compound, symmetry, case, method, remark, result
"β-Si3N4(10-10), initially bare, with 2 N replaced by 3 O at 6.0 per nm²", -, "recoil ejection of SiO3 from the surface, kick along the outward normal to the group SiO3 as a whole with ligands that it shared with its neighbours, which has 1 Si-O and 3 O-Si bonds to the surface and whose Si lies 2.42 Å below the highest atom, 1.32 nm² cell at 0 K, one trajectory after a recoil of 29.67 eV, the departing fragment being the kicked atoms with any ligands that hung on them, less any that have broken away", r²SCAN molecular dynamics, -, force pulling the departing fragment back (at 6.35 fs) 11.90 eV/Å; force pulling the departing fragment back (at 13.17 fs) 11.00 eV/Å; force pulling the departing fragment back (at 20.13 fs) 8.94 eV/Å; force pulling the departing fragment back (at 29.11 fs) 7.21 eV/Å; force pulling the departing fragment back (at 39.53 fs) 7.44 eV/Å; force pulling the departing fragment back (at 53.08 fs) 6.80 eV/Å
LiF(100), -, "ligand transfer F* + CH3COCl → Cl* + CH3COF, which hands Cl to a top Li atom (originally bonded to 5 F), 1.18 nm² cell", r²SCAN+rVV10, -, length of the new Cl-Li bond in the product 2.37 Å
Ru(0001) with one hcp-bound O atom per four top-layer Ru atoms (2×2 periodicity), -, "intact adsorbed CF3, coverage 0.99 × 10¹⁴ cm⁻²", r²SCAN on r²SCAN+rVV10 geometries, -, work function with the adsorbate 5.73 eV
isolated slab of 4 cation layers cleaved from bulk rutile SnO2 (P42/mnm) along the (110) plane, -, "p(2×1), 1 × (3 O → 2 N) per face per 43 Å² cell", r²SCAN+rVV10, not checked against measurements, "surface energy (mean of both faces, relative to the crystal and free NH3 and H2O at 0 K) 2.9 J/m²; energy relative to the bulk rutile (P42/mnm) phase and free NH3 and H2O at 0 K 968.2 meV per cation; energy change from the bare film (per 3 O replaced by 2 N, taking up NH3 and giving off H2O, negative if favorable) 3.679 eV; magnitude of the difference between its faces' vacuum levels 0.00 eV; change in ionisation energy from the bare film (from the bulk band edge, mean of both faces) -0.53 eV"
amorphous In2O3, -, "O atom (bonded to 4 In; 3.30 Å from the defect) at an O vacancy holding one H (charge +1; as H on metal; the missing O was bonded to 4 In; nearest metals In at 2.0 Å, In at 2.4 Å, In at 2.5 Å, In at 2.6 Å and In at 3.4 Å)", LAK on r²SCAN geometries, such values missed their lab check; a learned potential made the glass, quadrupole coupling C_Q of ¹⁷O -1.42 MHz
sinoite (disilicon dinitride oxide), -, "O-site vacancy next to a Si-site vacancy (V(O)–V(Si)), global-minimum configuration found for each charge state", r²SCAN, the supercell may bias an open shell's anisotropy; not checked against measurements, "lowest principal value of the elastic dipole (positive if it expands the crystal) (charge -1, Fermi level at the valence band top) 2.6 eV; middle principal value of the elastic dipole (positive if it expands the crystal) (charge -1, Fermi level at the valence band top) 2.9 eV; highest principal value of the elastic dipole (positive if it expands the crystal) (charge -1, Fermi level at the valence band top) 9.7 eV"
diamond cubic silicon, -, "Se on a lattice site next to Te on a lattice site (Se(Si)–Te(Si)), charge +1, spin 1/2, about C3v symmetry, nucleus: Se with 3 Si at 2.41 to 2.42 Å, part of the defect, 2.41 Å from the atom with the most spin", HSE, probably depends on the cell's size; sensitive to the k-mesh; the isotropic part lacks core polarization; in a test radical the isotropic part was over 25% off the all-electron value, isotropic ⁷⁷Se hyperfine coupling a 877 MHz; axial ⁷⁷Se hyperfine coupling b (A∥ = a + 2b) 17.1 MHz
"amorphous mixed oxide of indium, gallium and zinc in the atomic proportions 1:4:1", -, "Ga atom (bonded to 5 O and 1 H; to 6 O without the defect; 2.11 Å from the defect) at an O vacancy holding one H (charge +1; as H on metal; the missing O was bonded to 1 In and 3 Ga; nearest metals Ga at 1.9 Å, Ga at 2.1 Å, Ga at 2.5 Å, In at 2.5 Å and Ga at 3.2 Å)", LAK on r²SCAN geometries, such values missed their lab check; a learned potential made the glass, quadrupole coupling C_Q of ⁷¹Ga -15.2 MHz
amorphous oxide of Ga and Zn in the atomic ratio 5:1, -, "O atom (bonded to 3 Ga; 2.40 Å from the defect) at an O vacancy holding one H (charge -1; as H on metal; the missing O was bonded to 3 Ga; nearest metals Ga at 1.6 Å, Ga at 1.7 Å, Ga at 2.1 Å, Ga at 3.2 Å and Ga at 3.6 Å)", r²SCAN, "not checked against measurements; a learned potential made the glass; metals trap two of the electrons; without the cell's charged background, about 0.2 eV higher per unit of positive charge; with the core hole its sign may differ", initial-state O 1s binding-energy shift (relative to its element's mean in the defect-free film) -0.20 eV; initial-state O 1s binding-energy shift (relative to the same atom without the defect) -0.04 eV
"La/Ta co-substituted Pca2₁ HfO2 (La on 6.25% of cation sites, Ta on 6.25% of cation sites)", -, "(001)-oriented film at 0% epitaxial strain, biaxial, one Hf28La2Ta2O64 special quasirandom structure, uniform switching in which polar layers become spacers and vice versa", r²SCAN+rVV10, not checked against measurements, "switching barrier 60.8 meV per formula unit; energy of the reversed state relative to the start, with the dopants left in place -3.8 meV per formula unit; spontaneous polarization (half the charge switched along c) 52.0 μC/cm²"
β-gallium oxide, -, "substitutional Mg impurity at the Ga site next to a Ga-site vacancy (Mg(Ga)–V(Ga)), Ga sites with 4 O ligands, mean bond length 1.84 Å, and 6 O ligands, mean bond length 2.00 Å, net spin moment 2 μB when the charge is -2 and 1 μB when it is -3, metastable geometry at charge -2", HISS, the pair isn't bound at some charges; an unsure charge correction; its two charges lie on unlike sites; such values missed their lab check, emission width at 0 K (electron capture at charge -2) 0.65 eV
bare (10-10) surface of AlN, -, "ordered monolayer of the thiol C12H23F3S (R-SH → RS* + H*, R = 12,12,12-trifluorododecyl, H* on a surface anion), molecular coverage 4.32 nm⁻², 2 per periodic cell", rev-vdW-DF2, -, number of gauche bonds in the tails 0 per cell; mean number of bonds to the surface 1.5 per molecule; mean bond length from the molecule's S to the surface's Al 2.40 Å
4H-SiC, P63mc, "Ge on Si's site next to Si on C's site, on the hexagonal site of Si and the quasi-cubic site of C, net spin 1 μB at charge +1 and 0 μB at charge 0", DD-r²SCAN, the same atoms are lower as another defect; such values missed their lab check, vertical emission energy if radiative (electron capture at charge +1) 2.72 eV; vertical photoionization energy (electron release from charge 0) 3.38 eV; vertical emission energy if radiative (hole capture at charge 0) 0.12 eV; vertical photoionization energy (hole release from charge +1) 0.78 eV
α-Ga2O3 (R-3c) with Ce on 3.12% of the Ga sites (1.3×10²¹ cm⁻³), -, "periodic array of neutral dopants, at the undoped r2SCAN lattice, no spin-orbit coupling", TASK on r²SCAN geometries, "not checked against measurements; dopant states pin the Fermi level, so the carrier count is an estimate", computed mean energy of the majority-spin impurity band in the gap (above the valence band edge) 0.25 eV; computed bottom of the majority-spin impurity band in the gap (above the valence band edge) 0.09 eV; computed top of the majority-spin impurity band in the gap (above the valence band edge) 0.34 eV; filling of the majority-spin impurity band in the gap 100 %; share on Ce of the majority-spin impurity band in the gap 7 %; share on Ce's neighbors of the majority-spin impurity band in the gap 46 %
reaction Rh(acac)(cod)* → Rh(cod)* + acac* on Rh(111) precovered with 23.5 B per nm², -, "1.57 nm² cell, acac: acetylacetonate, cod: 1,5-cyclooctadiene", rev-vdW-DF2, "this method missed its lab check on clean surfaces' barriers; the layer has a lower arrangement that the search missed; the barrier may be far too high, as the path may not begin at the reactant's lowest pose; the saddle has no imaginary mode on a rigid slab; the surface itself rearranges; the search may have missed a lower arrangement of the layer; DFT didn't follow the whole path; the saddle is mainly another motion than the bond's breaking; it binds differently on the clean surface; the clean surface's value is doubtful", "energy of the transition state less that on the clean surface, both relative to the gas 0.17 eV"
monoclinic hafnium oxide, -, "substitutional Nb impurity at the Hf site next to a substitutional Sc impurity at the Hf site (Nb(Hf)–Sc(Hf)), charge +1, spin 1/2, about C1 symmetry, nucleus: Nb with 7 O at 1.88 to 2.28 Å, part of the defect, 4.27 Å from the atom with the most spin", r²SCAN on HSE06 geometries, -, net spin on the atom (in its Voronoi cell) -0.001 electrons